r2SCAN gives iron palladium sulfide (FePdS2) in P-6m2, hexagonal (remark: doubtful) an atomic orbital magnetic moment (most magnetic element) of 0.034 μ_B.
PBEsol+DMFT gives titanium cadmium carbide (Ti6Cd2C) in Fm-3m, cubic a calculated band-gap energy of 0.00 eV.
PBEsol gives the Mg-Zr compound MgZr7 in Immm, orthorhombic an electronic DOS in a window of about ±0.2 eV centered on the Fermi energy of 0.897 states/eV per atom.
r2SCAN gives AgCu3Al3 in I4mm (on the lattice of AgCu3In3) an electronic DOS in a window of about ±0.2 eV centered on the Fermi energy of 0.342 states/eV per atom.